Computed values

Calculations on a Cl atom (bonded to Mo, and to Si of the surface) of intact adsorbed MoO2Cl2 on bare (010) surface of NiSi (space group Pnma, b < a and b < c) (coverage 0.89 per nm²) with r2SCAN+rVV10 (remark: the thin slab distorts; the surface is metastable, as it has a lower form) yield a Cl-Mo bond distance of 2.65 Å, an adsorbate–surface Cl–Si bond length of 2.17 Å and a vertical distance above the highest heavy atom of the adsorbate-free surface of 2.1 Å.
With r2SCAN+rVV10, we obtain for a Cl atom (bonded to Mo, and to 2 Co of the surface) of intact adsorbed MoO2Cl2 on adsorbate-free Co (0001) facet (coverage 1.19 per nm²) (remark: partly dissociated, with a bond stretched by over 18%; at best metastable, as a reacted form is lower) a Cl-Mo bond distance of 2.66 Å, a shortest Cl–Co bond length to the surface of 2.36 Å, a longest Cl–Co bond length to the surface of 2.39 Å and a vertical distance above the highest heavy atom of the adsorbate-free surface of 2.0 Å.
Calculations on a Cl atom (in Cl2MoO; bonded to Mo; one of 2 alike) of reacted MoO2Cl2 (split into Cl2MoO (on N) and O (on Si)) on NH₂/H-terminated Si(100)-(2×1) (one of each per dimer, all NH₂ on the same side of the dimer row) (coverage 0.85 per nm²) with r2SCAN+rVV10 (remark: other products may be lower) yield a Cl-Mo bond distance of 2.39 Å and a vertical distance above the highest heavy atom of the adsorbate-free surface of 1.9 Å.